DFT results

With HSE06, we obtain for Al2 Mg3 Se6 in R3 a theoretical min. direct gap of 3.15 eV, a theoretical energy gap including spin-orbit interaction of 3.09 eV, a mass density of 3.41 g/cm3 and an energy above the convex hull of competing phases of 36 meV/atom.
With HSE06, we obtain for Ag2 Hg1 Se2 Si1 Te2 in C2 a theoretical min. direct gap of 1.01 eV.
With HSE06, we obtain for I7 In1 in P-1 a theoretical min. direct gap of 1.67 eV and a theoretical energy gap including spin-orbit interaction of 1.40 eV.
With r²SCAN, we obtain for Mg2HgZnS4 in I-42m a theoretical min. direct gap of 2.18 eV.
With HSE06, we obtain for Ge1 Na2 O4 Zn1 in Pc a theoretical min. direct gap of 4.62 eV, a mass density of 3.84 g/cm3 and an energy above the convex hull of competing phases of -25 meV/atom.
Calculations on Ge2As2Te5 in P-3m1 with HSE06 yield a theoretical min. direct gap of 0.60 eV.
Calculations on O3 Sr1 in Aea2 with HSE06 yield a theoretical min. direct gap of 4.46 eV.
With HSE06, we obtain for Cd1 Sn1 Te4 Tl2 in I-42m a theoretical min. direct gap of 1.10 eV.